1. Ca in place of Al at the 180° domain wall on (11-20) in wurtzite AlN, the armchair inversion boundary, charge -1, one defect per 107 Å² of wall, wall moving held flat: HSE06 on r2SCAN+rVV10 geometries (remark: not checked against measurements) domain-wall motion barrier without the defect, for the same wall area 2.017 eV